Calculated properties

- orthorhombic BCr(001) surface, slab thickness = 4.4 Å: DFT (PBE) (remark: doubtful) density of states within about 0.2 eV of the Fermi level 1.243 states/eV per atom
- MgPd, (110) film, about 9 Å thick, with In for the outermost Mg: DFT (PBE) (remark: doubtful) density of states within about 0.2 eV of the Fermi level 0.452 states/eV per atom
- VS2 (P-3m1): DFT-LDA density of states within about 0.2 eV of the Fermi level 0.649 states/eV per atom, mean Fermi velocity 3.613 10⁵ m/s
- FeMo₂, film, in (001) orientation,, approximately 13 Å thick, {110} in cubic notation, with tungsten replacing the outermost molybdenum: DFT (PBEsol) density of states within about 0.2 eV of the Fermi level 0.875 states/eV per atom, spin polarisation near the Fermi level 5.39 %, largest spin moment on one atom 2.128 μB
- HfSiTe(100) surface (P4/nmm), slab thickness = 9.1 Å: DFT (PBE) density of states within about 0.2 eV of the Fermi level 0.560 states/eV per atom
- C16 FeZr₂(101) surface, slab thickness = 10.4 Å: DFT-LDA density of states within about 0.2 eV of the Fermi level 1.224 states/eV per atom
- alpha-CTa₂(101̄0) surface, slab thickness = 10.7 Å: DFT (PBEsol) density of states within about 0.2 eV of the Fermi level 0.685 states/eV per atom
- Pb₃Sn(0001) surface (P6₃/mmc), slab thickness = 14.1 Å: PW91 density of states within about 0.2 eV of the Fermi level 0.739 states/eV per atom
- PdSe₂(010) surface (Pa3̄), slab thickness = 12.7 Å: DFT (PBEsol) density of states within about 0.2 eV of the Fermi level 0.459 states/eV per atom
- CaCO (I4mm): PBE+D3 density of states within about 0.2 eV of the Fermi level 0.465 states/eV per atom, mean Fermi velocity 4.567 10⁵ m/s
- CoCuSi2 (Pmn21), (010) surface, 5.2 Å film: DFT (PBEsol) density of states within about 0.2 eV of the Fermi level 0.796 states/eV per atom
- rutile O₂Ru(100) surface, slab thickness = 8.9 Å: DFT (PBE) density of states within about 0.2 eV of the Fermi level 0.594 states/eV per atom
- fluorite-type CoSi₂: DFT (PBE) density of states within about 0.2 eV of the Fermi level 0.351 states/eV per atom, mean Fermi velocity 7.341 10⁵ m/s
- TaC, (110) film, about 8 Å thick, with Ti for the outermost Ta: r2SCAN meta-GGA density of states within about 0.2 eV of the Fermi level 0.335 states/eV per atom
- InGaNSb (R3m): PW91 density of states within about 0.2 eV of the Fermi level 0.227 states/eV per atom
- CoGeNiSi(001) surface (P2₁/m), slab thickness = 17.6 Å: DFT (PBEsol) density of states within about 0.2 eV of the Fermi level 0.530 states/eV per atom